First-principles data

PBEsol+SOC predicts that CuRu2 (P-6m2) has a density of states within about 0.2 eV of the Fermi level of 0.840 states/eV per atom, a largest spin moment on one atom of 0.392 μB and a largest orbital moment on one atom, in size of 0.012 μB.

rSCAN gives PdTiZr (P4/nmm) (+1.6% biaxial strain in the (001) plane) a density of states within about 0.2 eV of the Fermi level of 0.726 states/eV per atom.

HISS gives C2NbTaW2 (Pm) a density of states within about 0.2 eV of the Fermi level of 0.323 states/eV per atom.

optPBE-vdW predicts that Co4Ir3Ni (C222) has a density of states within about 0.2 eV of the Fermi level of 1.444 states/eV per atom, a spin polarisation near the Fermi level of -11.08 % and a largest spin moment on one atom of 1.373 μB.